Simulation summary

Calculations on SiBr(CH3)3(a) → SiBr(CH3)2(a) + CH3(a) on the molybdenum (110) surface with harmonic transition-state theory on rev-vdW-DF2 (remark: this method missed its lab check on barriers; the path may rise further; only an estimate, as no saddle converged; further bonds break past the saddle) yield a decadic logarithm of the forward rate coefficient in s⁻¹ at 200 °C of 6.1, a decadic logarithm of the forward rate coefficient in s⁻¹ at 300 °C of 7.4, a decadic logarithm of the forward rate coefficient in s⁻¹ at 400 °C of 8.2 and a log10 of the reactive sticking coefficient at 300 °C of -1.8.

With harmonic transition-state theory on r2SCAN+rVV10//rev-vdW-DF2, we obtain for the surface reaction CH2NH_ads → CH2N_ads + H_ads on single-crystal Ru(0001) (remark: the same calculation in rev-vdW-DF2 missed its lab check on barriers) a decadic logarithm of the forward rate coefficient in s⁻¹ at 200 °C of 7.3, a decadic logarithm of the forward rate coefficient in s⁻¹ at 300 °C of 8.3, a decadic logarithm of the forward rate coefficient in s⁻¹ at 400 °C of 9.1, a log10 of the reverse rate coefficient in s⁻¹ per surface site at 300 °C, for unit coverages of the reacting species of 0.4 and a log10 of the reactive sticking coefficient at 300 °C of 0.0.

With harmonic transition-state theory on RPBE//rev-vdW-DF2, we obtain for the reaction Rh(EtCp)(CO)2* → Rh(cyclo[C(CHCH3)CHCHCHCH])(CO)2* + H* on Rh(111) (remark: it probably has a faster way to split) a decadic logarithm of the forward rate coefficient in s⁻¹ at 200 °C of 5.7, a decadic logarithm of the forward rate coefficient in s⁻¹ at 300 °C of 7.0, a decadic logarithm of the forward rate coefficient in s⁻¹ at 400 °C of 7.9 and a log10 of the reactive sticking coefficient at 300 °C of -0.4.

Calculations on the decomposition of chemisorbed or physisorbed CH3CH2CH2CH to surface-bound CH3CH2CH2C and H on N/Ti-terminated TiN(100) with harmonic transition-state theory on optB88-vdW//rev-vdW-DF2 (remark: the same calculation in rev-vdW-DF2 missed its lab check on barriers) yield a decadic logarithm of the forward rate coefficient in s⁻¹ at 200 °C of 1.6, a decadic logarithm of the forward rate coefficient in s⁻¹ at 300 °C of 3.6, a decadic logarithm of the forward rate coefficient in s⁻¹ at 400 °C of 5.0 and a log10 of the reverse rate coefficient in s⁻¹ per surface site at 300 °C, for unit coverages of the reacting species of 8.7.

With harmonic transition-state theory on RPBE//rev-vdW-DF2, we obtain for the decomposition of chemisorbed or physisorbed SiH2CH2CHCH2 to surface-bound SiHCH2CHCH2 and H on Co/Si-terminated CoSi2(110) a decadic logarithm of the forward rate coefficient in s⁻¹ at 200 °C of 9.6, a decadic logarithm of the forward rate coefficient in s⁻¹ at 300 °C of 10.3 and a decadic logarithm of the forward rate coefficient in s⁻¹ at 400 °C of 10.8.

With harmonic transition-state theory on RPBE//rev-vdW-DF2, we obtain for H loss from SiH2Cl2* to give SiHCl2* and H* on the Si-terminated (111) facet of C54-type TiSi2 already carrying 8.8 Si adatoms per nm² (supercell area of 1.36 nm²) (remark: the reactant is unbound in this method, so this means little) a decadic logarithm of the forward rate coefficient in s⁻¹ at 200 °C of 1.4, a decadic logarithm of the forward rate coefficient in s⁻¹ at 300 °C of 3.2 and a decadic logarithm of the forward rate coefficient in s⁻¹ at 400 °C of 4.5.

Calculations on the reaction ScHCp2* → ScCp2* + H* on Al/Sc-terminated Al3Sc(111) with harmonic transition-state theory on RPBE//rev-vdW-DF2 yield a decadic logarithm of the forward rate coefficient in s⁻¹ at 200 °C of 12.8, a decadic logarithm of the forward rate coefficient in s⁻¹ at 300 °C of 12.9, a decadic logarithm of the forward rate coefficient in s⁻¹ at 400 °C of 12.9 and a log10 of the reverse rate coefficient in s⁻¹ per surface site at 300 °C, for unit coverages of the reacting species of 11.9.

Calculations on the reaction AlH(Me-amd)* → Al(Me-amd)* + H* on Ir(111) (Me-amd: N,N'-dimethylacetamidinate) with harmonic transition-state theory on RPBE//rev-vdW-DF2 (remark: a bond is so stretched that an adsorbate may be little more than its pieces) yield a decadic logarithm of the forward rate coefficient in s⁻¹ at 200 °C of 11.9, a decadic logarithm of the forward rate coefficient in s⁻¹ at 300 °C of 12.2 and a decadic logarithm of the forward rate coefficient in s⁻¹ at 400 °C of 12.4.

With harmonic transition-state theory on optB88-vdW//rev-vdW-DF2, we obtain for the elementary step cyclo[C(CHCH3)CHCHCHCH]* → cyclo[C(CHCH2)CHCHCHCH]* + H* on the Al/Ir-terminated IrAl(110) surface (remark: the same calculation in rev-vdW-DF2 missed its lab check on barriers) a decadic logarithm of the forward rate coefficient in s⁻¹ at 200 °C of 5.7, a decadic logarithm of the forward rate coefficient in s⁻¹ at 300 °C of 6.8, a decadic logarithm of the forward rate coefficient in s⁻¹ at 400 °C of 7.6, a log10 of the reverse rate coefficient in s⁻¹ per surface site at 300 °C, for unit coverages of the reacting species of 3.7 and a log10 of the reactive sticking coefficient at 300 °C of 0.0.

Calculations on CH3C(CH3)CH3* → CH3C(CH2)CH3* + H* on the Mo/N-terminated β-Mo2N(001) surface with harmonic transition-state theory on rev-vdW-DF2 (remark: this method missed its lab check on barriers) yield a decadic logarithm of the forward rate coefficient in s⁻¹ at 200 °C of 10.5, a decadic logarithm of the forward rate coefficient in s⁻¹ at 300 °C of 11.0, a decadic logarithm of the forward rate coefficient in s⁻¹ at 400 °C of 11.3 and a log10 of the reverse rate coefficient in s⁻¹ per surface site at 300 °C, for unit coverages of the reacting species of 6.2.

With harmonic transition-state theory on rev-vdW-DF2, we obtain for the formation of Al(CH3CH(CH2)CH3)* and Br* from Al(CH3CH(CH2)CH3)Br* on the Al-terminated (110) facet of Al3Ta (remark: this method missed its lab check on barriers) a decadic logarithm of the forward rate coefficient in s⁻¹ at 200 °C of 8.4, a decadic logarithm of the forward rate coefficient in s⁻¹ at 300 °C of 9.1, a decadic logarithm of the forward rate coefficient in s⁻¹ at 400 °C of 9.6 and a log10 of the reverse rate coefficient in s⁻¹ per surface site at 300 °C, for unit coverages of the reacting species of 12.3.

With harmonic transition-state theory on r2SCAN+rVV10//rev-vdW-DF2, we obtain for the decomposition of chemisorbed or physisorbed HCO to surface-bound CH and O on Co/Si-terminated CoSi(100) (remark: the same calculation in rev-vdW-DF2 missed its lab check on barriers; the energy of spin polarization is rev-vdW-DF2's; the slab's lower magnetic state isn't used) a decadic logarithm of the forward rate coefficient in s⁻¹ at 200 °C of 5.0, a decadic logarithm of the forward rate coefficient in s⁻¹ at 300 °C of 6.4, a decadic logarithm of the forward rate coefficient in s⁻¹ at 400 °C of 7.4 and a log10 of the reverse rate coefficient in s⁻¹ per surface site at 300 °C, for unit coverages of the reacting species of 1.6.

With harmonic transition-state theory on r2SCAN+rVV10//rev-vdW-DF2, we obtain for CH3F* → CH3* + F* on the Si-terminated Mo3Si(110) surface (remark: the same calculation in rev-vdW-DF2 missed its lab check on barriers; a structure isn't fully relaxed) a decadic logarithm of the forward rate coefficient in s⁻¹ at 200 °C of 4.2, a decadic logarithm of the forward rate coefficient in s⁻¹ at 300 °C of 5.8, a decadic logarithm of the forward rate coefficient in s⁻¹ at 400 °C of 6.9, a log10 of the reverse rate coefficient in s⁻¹ per surface site at 300 °C, for unit coverages of the reacting species of -10.9 and a log10 of the reactive sticking coefficient at 300 °C of -6.0.

Calculations on the reaction CHCCHCC* → CHCC* + CHC* on Al/Co-terminated CoAl(110) with harmonic transition-state theory on rev-vdW-DF2 (remark: this method missed its lab check on barriers) yield a decadic logarithm of the forward rate coefficient in s⁻¹ at 200 °C of -3.8, a decadic logarithm of the forward rate coefficient in s⁻¹ at 300 °C of -0.8, a decadic logarithm of the forward rate coefficient in s⁻¹ at 400 °C of 1.3 and a log10 of the reverse rate coefficient in s⁻¹ per surface site at 300 °C, for unit coverages of the reacting species of 5.9.

Calculations on the decomposition of adsorbed cyclo[C(CH2CH3)(SiH)CHCHCHCH] to adsorbed cyclo[C(CH2CH3)(Si)CHCHCHCH] and adsorbed H on Si-terminated IrSi(011) (cell axes b < a < c) with harmonic transition-state theory on rev-vdW-DF2 (remark: this method missed its lab check on barriers) yield a decadic logarithm of the forward rate coefficient in s⁻¹ at 200 °C of 10.6, a decadic logarithm of the forward rate coefficient in s⁻¹ at 300 °C of 11.1, a decadic logarithm of the forward rate coefficient in s⁻¹ at 400 °C of 11.5 and a log10 of the reverse rate coefficient in s⁻¹ per surface site at 300 °C, for unit coverages of the reacting species of 12.1.

With harmonic transition-state theory on rev-vdW-DF2, we obtain for the formation of NH* and adsorbed atomic carbon from CNH* on Al-terminated gamma-TiAl(110) (remark: this method missed its lab check on barriers) a decadic logarithm of the forward rate coefficient in s⁻¹ at 200 °C of 6.3, a decadic logarithm of the forward rate coefficient in s⁻¹ at 300 °C of 7.5, a decadic logarithm of the forward rate coefficient in s⁻¹ at 400 °C of 8.3 and a log10 of the reverse rate coefficient in s⁻¹ per surface site at 300 °C, for unit coverages of the reacting species of -1.6.

Calculations on the reaction SiF3N(CH3)2* → N(CH3)2* + SiF3* on Si-terminated tetragonal MoSi2(112) with harmonic transition-state theory on r2SCAN+rVV10//rev-vdW-DF2 (remark: the same calculation in rev-vdW-DF2 missed its lab check on barriers) yield a decadic logarithm of the forward rate coefficient in s⁻¹ at 200 °C of 4.5, a decadic logarithm of the forward rate coefficient in s⁻¹ at 300 °C of 5.8, a decadic logarithm of the forward rate coefficient in s⁻¹ at 400 °C of 6.7, a log10 of the reverse rate coefficient in s⁻¹ per surface site at 300 °C, for unit coverages of the reacting species of -0.5 and a log10 of the reactive sticking coefficient at 300 °C of -4.3.

With harmonic transition-state theory on RPBE//rev-vdW-DF2, we obtain for SiClOCH3* → SiOCH3* + Cl* on the Si-terminated TaSi2(10-12) surface a decadic logarithm of the forward rate coefficient in s⁻¹ at 200 °C of 12.0, a decadic logarithm of the forward rate coefficient in s⁻¹ at 300 °C of 12.2, a decadic logarithm of the forward rate coefficient in s⁻¹ at 400 °C of 12.4 and a log10 of the reverse rate coefficient in s⁻¹ per surface site at 300 °C, for unit coverages of the reacting species of 7.2.

Calculations on the elementary step Al(CH3)F* + * → AlF* + CH3* on Al-terminated Al3Ti(110) with harmonic transition-state theory on rev-vdW-DF2 (remark: this method missed its lab check on barriers) yield a decadic logarithm of the forward rate coefficient in s⁻¹ at 200 °C of 7.0, a decadic logarithm of the forward rate coefficient in s⁻¹ at 300 °C of 7.9, a decadic logarithm of the forward rate coefficient in s⁻¹ at 400 °C of 8.6 and a log10 of the reverse rate coefficient in s⁻¹ per surface site at 300 °C, for unit coverages of the reacting species of 12.6.